According to r2SCAN+D3(BJ), Br4MgPb (space group P2/m) has a calculated smallest direct gap of 3.921 eV.